Calculated properties

| Formula | Space group | Case | Functional | Result |
|---|---|---|---|---|
| CoSb6S2 | P-62m | - | r2SCAN | volume 24.0 Å³ per atom |
| GaSc2BN4 | Pm | on the lattice of GaAl2BN4 | PBEsol | computed smallest direct gap 2.391 eV |
| Mo3VS8 | Imm2 | +4.5% shear strain between [100] and [001] | r2SCAN | density of states within about 0.4 eV of the Fermi level 0.229 states/eV per atom |
| SnSiGe2 | R3m | +1.6% biaxial strain in the (0001) plane | LDA | strain normal to the (0001) plane -0.686 % |
| TiWN2 | Pmm2 | - | vdW-DF-cx | energy of formation -1.46 eV per atom |
| NbTa2Si6 | C222 | - | PBE | density of states within about 0.2 eV of the Fermi level 0.373 states/eV per atom |
| Mn3Sn | I4/mmm | +1.2% biaxial strain in the (001) plane | PBEsol | net moment 0.24 μB per atom |
| SbTe4 | P4/mcc | - | PBE | volume 33.6 Å³ per atom |